La5RhSe4 (I4/mmm)
functional: r2SCAN+rVV10
interband contribution to ε_2 at 0.5 eV: 62
interband contribution to ε_2 at 0.75 eV: 26
interband contribution to ε_2 at 1 eV: 13
interband contribution to ε_2 at 1.25 eV: 7.0
interband contribution to ε_2 at 1.5 eV: 6.9
interband contribution to ε_2 at 2 eV: 3.9

body-centered cubic Pt
functional: r2SCAN
interband contribution to ε_2 at 3 eV: 8.4
interband contribution to ε_2 at 5 eV: 4.9

La2Pt3Zn (Fmmm)
functional: r2SCAN
interband contribution to ε_2 at 0.5 eV: 60
interband contribution to ε_2 at 0.75 eV: 32
interband contribution to ε_2 at 1 eV: 23
interband contribution to ε_2 at 1.25 eV: 18
interband contribution to ε_2 at 1.5 eV: 16
interband contribution to ε_2 at 2 eV: 14

Re3B (Cmcm)
functional: r2SCAN
interband contribution to ε_2 at 0.5 eV: 88
interband contribution to ε_2 at 0.75 eV: 62
interband contribution to ε_2 at 1 eV: 42
interband contribution to ε_2 at 1.25 eV: 36
interband contribution to ε_2 at 1.5 eV: 35
interband contribution to ε_2 at 2 eV: 32